Computed values

Task: estimate the PBE0-D3(BJ) result for the gas-phase reaction GaH3(NHMe2) → GaH3 + HNMe2.
Answer: r(Ga-N), leaving ligand, reactant geometry 2.127 angstrom, total Wiberg-Mayer bond order to the leaving ligand 0.44, k_rel (relaxed force constant) of the bond undergoing dissociation 97 N/m, sum of Bader atomic charges over the leaving ligand in the reactant 0.12 e and electronic dissociation energy to unrelaxed fragments 131 kJ mol⁻¹

Task: estimate the PBE0-D3(BJ) result for the gas-phase reaction GaBr3(py) → GaBr3 + pyridine (py: pyridine).
Answer: r(Ga-N), leaving ligand, reactant geometry 2.043 angstrom, total Wiberg-Mayer bond order to the leaving ligand 0.47, k_rel (relaxed force constant) of the bond undergoing dissociation 131 N/m, sum of Bader atomic charges over the leaving ligand in the reactant 0.16 e and electronic dissociation energy to unrelaxed fragments 178 kJ mol⁻¹

Task: estimate the PBE0-D3(BJ) result for the gas-phase reaction GaCl3(NH2Me) → GaCl3 + MeNH2.
Answer: r(Ga-N), leaving ligand, reactant geometry 2.046 angstrom, total Wiberg-Mayer bond order to the leaving ligand 0.45, k_rel (relaxed force constant) of the bond undergoing dissociation 134 N/m, sum of Bader atomic charges over the leaving ligand in the reactant 0.17 e and electronic dissociation energy to unrelaxed fragments 186 kJ mol⁻¹

Q: What does PBE0-D3(BJ) give for the gas-phase reaction GaMe2(NCO) → GaMe2 + NCO?
A: The r(Ga-N), leaving ligand, reactant geometry is 1.858 angstrom, the total Wiberg-Mayer bond order to the leaving ligand is 0.77, the k_rel (relaxed force constant) of the bond undergoing dissociation is 256 N/m, the sum of Bader atomic charges over the leaving ligand in the reactant is -0.70 e and the electronic dissociation energy to unrelaxed fragments is 470 kJ mol⁻¹.

Task: estimate the PBE0-D3(BJ) result for the gas-phase reaction GaCl3(NMe3) → GaCl3 + NMe3.
Answer: r(Ga-N), leaving ligand, reactant geometry 2.059 angstrom, total Wiberg-Mayer bond order to the leaving ligand 0.45, k_rel (relaxed force constant) of the bond undergoing dissociation 132 N/m, sum of Bader atomic charges over the leaving ligand in the reactant 0.17 e and electronic dissociation energy to unrelaxed fragments 210 kJ mol⁻¹

Q: What does PBE0-D3(BJ) give for the gas-phase reaction GaBr3(NMe3) → GaBr3 + NMe3?
A: The r(Ga-N), leaving ligand, reactant geometry is 2.073 angstrom, the total Wiberg-Mayer bond order to the leaving ligand is 0.45, the k_rel (relaxed force constant) of the bond undergoing dissociation is 123 N/m, the sum of Bader atomic charges over the leaving ligand in the reactant is 0.17 e and the electronic dissociation energy to unrelaxed fragments is 200 kJ mol⁻¹.

Task: estimate the PBE0-D3(BJ) result for the gas-phase reaction GaMe(NH2)2 → GaMe(NH2) + NH2 (remark: a structure keeps a stray imaginary mode).
Answer: r(Ga-N), leaving ligand, reactant geometry 1.812 angstrom, total Wiberg-Mayer bond order to the leaving ligand 0.98, k_rel (relaxed force constant) of the bond undergoing dissociation 342 N/m, sum of Bader atomic charges over the leaving ligand in the reactant -0.58 e and electronic dissociation energy to unrelaxed fragments 389 kJ mol⁻¹

Q: What does PBE0-D3(BJ) give for the gas-phase reaction GaCl2(NHiPr) → GaCl2 + NHiPr?
A: The r(Ga-N), leaving ligand, reactant geometry is 1.780 angstrom, the total Wiberg-Mayer bond order to the leaving ligand is 1.03, the k_rel (relaxed force constant) of the bond undergoing dissociation is 420 N/m, the sum of Bader atomic charges over the leaving ligand in the reactant is -0.47 e and the electronic dissociation energy to unrelaxed fragments is 344 kJ mol⁻¹.

Q: What does PBE0-D3(BJ) give for the gas-phase reaction GaCl2(NC4H8) → GaCl2 + NC4H8 (NC4H8: pyrrolidino)?
A: The r(Ga-N), leaving ligand, reactant geometry is 1.780 angstrom, the total Wiberg-Mayer bond order to the leaving ligand is 1.01, the k_rel (relaxed force constant) of the bond undergoing dissociation is 422 N/m, the sum of Bader atomic charges over the leaving ligand in the reactant is -0.46 e and the electronic dissociation energy to unrelaxed fragments is 314 kJ mol⁻¹.